Simulation summary

Calculations on RhTi₂Se₆ (C2/m) with r2SCAN+rVV10 yield an elastic constant (C46) of 10.2 GPa.

With DFT (r2SCAN), we obtain for lanthanum nickel carbide (Amm2) an elastic constant (C44) of 113 GPa, an elastic constant (C55) of 81.1 GPa and an elastic constant (C66) of 66.7 GPa.

Calculations on RbNaO (P4/nmm) with DFT (r2SCAN) yield an elastic constant (C11) of 72.5 GPa, an elastic constant (C12) of 16.4 GPa, an elastic constant (C13) of 32.2 GPa, an elastic constant (C33) of 55.4 GPa, an elastic constant (C44) of 14.7 GPa and an elastic constant (C66) of 24.6 GPa.

With DFT (r2SCAN), we obtain for Ti₄Pd₃Al₂ (C2/m) an elastic constant (C11) of 250 GPa, an elastic constant (C12) of 89.0 GPa, an elastic constant (C13) of 104 GPa, an elastic constant (C22) of 195 GPa, an elastic constant (C23) of 130 GPa and an elastic constant (C33) of 192 GPa.

With r2SCAN+U, we obtain for β-cobalt tetraborate an elastic constant (C11) of 466 GPa, an elastic constant (C12) of 160 GPa, an elastic constant (C13) of 143 GPa, an elastic constant (C22) of 354 GPa, an elastic constant (C23) of 121 GPa and an elastic constant (C33) of 458 GPa.

With r2SCAN+U, we obtain for MgInMoO₄ (Imma) an elastic constant (C11) of 256 GPa, an elastic constant (C12) of 102 GPa, an elastic constant (C13) of 125 GPa, an elastic constant (C22) of 197 GPa, an elastic constant (C23) of 116 GPa and an elastic constant (C33) of 239 GPa.

With DFT (r2SCAN), we obtain for YAg₂Zn₄ (I4/mmm) an elastic constant (C11) of 160 GPa, an elastic constant (C12) of 64.6 GPa, an elastic constant (C13) of 52.5 GPa, an elastic constant (C33) of 189 GPa, an elastic constant (C44) of 7.3 GPa and an elastic constant (C66) of 38.9 GPa.

With DFT (r2SCAN), we obtain for SmIr₂P₂ (P4/nmm) an elastic constant (C11) of 281 GPa, an elastic constant (C12) of 165 GPa, an elastic constant (C13) of 142 GPa, an elastic constant (C33) of 334 GPa, an elastic constant (C44) of 91.4 GPa and an elastic constant (C66) of 104 GPa.

Calculations on C₁₁H₁₂ClN₃O (P-1) with r2SCAN+rVV10 yield an elastic constant (C11) of 19.5 GPa, an elastic constant (C12) of 6.2 GPa, an elastic constant (C13) of 11.6 GPa, an elastic constant (C22) of 32.1 GPa, an elastic constant (C23) of 15.0 GPa and an elastic constant (C33) of 30.3 GPa.

With DFT (r2SCAN), we obtain for Ba₂Mo₂N₅ (C2/m) an elastic constant (C44) of 57.2 GPa, an elastic constant (C55) of 56.8 GPa, an elastic constant (C66) of 67.0 GPa, an elastic constant (C15) of -9.5 GPa, an elastic constant (C25) of 23.4 GPa and an elastic constant (C35) of -6.8 GPa.

With r2SCAN+rVV10, we obtain for C₁₀H₁₈AgN₃O₆ (P-1) an elastic constant (C44) of 6.6 GPa, an elastic constant (C55) of 6.2 GPa, an elastic constant (C66) of 9.4 GPa, an elastic constant (C14) of 1.2 GPa, an elastic constant (C15) of 1.6 GPa and an elastic constant (C16) of 1.1 GPa.

Calculations on Ag₂V₂O₇ (C2/m) with DFT (r2SCAN) yield an elastic constant (C44) of 52.3 GPa, an elastic constant (C55) of 36.5 GPa, an elastic constant (C66) of 18.1 GPa, an elastic constant (C15) of 14.5 GPa, an elastic constant (C25) of 36.8 GPa and an elastic constant (C35) of 39.9 GPa.